Computed values

Q: What does DFT-HSE06 give for a slab model of the (010) surface of Al5P3As2 (approximately 8 Å thick, {110} in cubic notation, with nitrogen replacing the outermost arsenic)?
A: The theoretical band gap is 2.05 eV.